With LDA+SOC, we obtain for rhombohedral Ta$_3$V$_2$ (No. 166) a DOS within ~0.2 eV of E$_F$ of 1.514 states/eV per atom. Calculations on SrAgIn2Ge (I4mm) with r2SCAN yield a DOS within ~0.2 eV of E$_F$ of 0.216 states/eV per atom. With PBEsol, we obtain for rhombohedral CoO$_2$Pt (No. 166) ([1$\bar{1}$00]–[11$\bar{2}$0] shear strain: +4.5%) a DOS within ~0.2 eV of E$_F$ of 0.182 states/eV per atom, an average electron speed at the Fermi level of 5.907 10⁵ m/s, a direction-averaged ω$_p$ of 4.632 eV, a direction-averaged ρλ of 20.22 10⁻¹⁶ Ω m², a total energy per atom referenced to zero strain of 6.495 meV per atom and a shearing stress of 4.707 GPa. With OFR2, we obtain for tetragonal BaCu$_2$Sb$_2$ (No. 129) a DOS within ~0.2 eV of E$_F$ of 0.353 states/eV per atom. Calculations on BaIrNiAs2 (I-4m2) with PBEsol yield a DOS within ~0.2 eV of E$_F$ of 0.902 states/eV per atom. With HSE06, we obtain for rock-salt indium(II) telluride (ε_[111] = -2%, uniaxial) a DOS within ~0.2 eV of E$_F$ of 0.453 states/eV per atom, an average electron speed at the Fermi level of 9.916 10⁵ m/s, a total energy per atom referenced to zero strain of 1.410 meV per atom and a uniaxial tensile stress (negative in compression) of -0.542 GPa. Calculations on trigonal Ag$_2$Ga$_2$LaSr (No. 164) with PBEsol (remark: doubtful: it relaxed to a cell whose proportions differ from the given one's by over 8%) yield a DOS within ~0.2 eV of E$_F$ of 0.866 states/eV per atom. Calculations on orthorhombic AsSc$_2$Se (No. 59) with OFR2 yield a DOS within ~0.2 eV of E$_F$ of 0.364 states/eV per atom. With HSE06, we obtain for tetragonal FeRh$_2$Zr$_3$ (No. 123) a DOS within ~0.2 eV of E$_F$ of 0.507 states/eV per atom, a spin polarization ratio near the Fermi energy of 10.65 % and a maximum site-projected spin moment of 2.885 Bohr magnetons. With HSE06, we obtain for rhombohedral Cu$_2$InSn$_4$ (No. 166) ((11$\bar{2}$0) biaxial strain, ε = +2%) a DOS within ~0.2 eV of E$_F$ of 0.339 states/eV per atom, a total energy per atom referenced to zero strain of 2.740 meV per atom and an average in-plane normal stress (+ tensile, − compressive) of 1.021 GPa. Calculations on InBi (P4/nmm) (+1.5% shear strain between [100] and [001]) with PBEsol yield a DOS within ~0.2 eV of E$_F$ of 0.272 states/eV per atom, an average electron speed at the Fermi level of 6.581 10⁵ m/s, a total energy per atom referenced to zero strain of 0.649 meV per atom and a shearing stress of 0.465 GPa. Calculations on NdFe2Si2 (I4/mmm) with PBEsol+SOC yield a DOS within ~0.2 eV of E$_F$ of 1.641 states/eV per atom, a maximum site-projected spin moment of 2.866 Bohr magnetons and a maximum on-site orbital magnetic moment (absolute value) of 2.197 Bohr magnetons. With PBEsol, we obtain for hexagonal C$_2$PV$_4$Zn (No. 187) a DOS within ~0.2 eV of E$_F$ of 0.442 states/eV per atom, a Voigt–Reuss–Hill shear modulus of 131.8 GPa, a VRH-averaged elastic modulus E of 322.7 GPa, a single-crystal elastic constant C11 of 371.3 GPa, a single-crystal elastic constant C12 of 87.56 GPa and a single-crystal elastic constant C13 of 130.8 GPa. Calculations on tetragonal CuPt$_2$W (No. 123) with mBEEF yield a DOS within ~0.2 eV of E$_F$ of 0.427 states/eV per atom and an average electron speed at the Fermi level of 5.969 10⁵ m/s. Calculations on Pd2AgZn (Fm-3m) (at 8 GPa) with LDA yield a DOS within ~0.2 eV of E$_F$ of 0.186 states/eV per atom and an average electron speed at the Fermi level of 9.556 10⁵ m/s. With HSE06, we obtain for SrMnCoP2 (I-4m2) a DOS within ~0.2 eV of E$_F$ of 0.295 states/eV per atom.